DFT results

Crystal; Space group; System; Theory; Remark; DOS near E_F (about ±0.4 eV) [states/eV per atom]
BaGe2Sn2; I4/mmm; neutral C at an interstitial site, 25-atom supercell; rev-vdW-DF2; doubtful; 0.376
AlB8Ta3; P6/mmm; -; r2SCAN+SOC; -; 0.239
Ga3La2Pt4Zn; P-4m2; neutral Pt vacancy (site 3 of 3), 30-atom supercell; WC; -; 0.647
GeSi10Sn3; Cm; neutral H at an interstitial site, 42-atom supercell; r2SCAN+SOC; -; 0.072
CoCu3Sn6; P21/c; -; DFT-r2SCAN; -; 0.442
Ca2Ge3Pd4Sc; P-4m2; neutral N at an interstitial site, 30-atom supercell; DFT-r2SCAN; -; 0.504
Sc4Ge2Sb; I-42d; Al substituting for Ge, 1 in 8; SOGGA; -; 0.743
Ca5Ga2Pd; Fmmm; Cd substitutional on Ga, 1 in every 8 substituted; DFT-r2SCAN; -; 0.698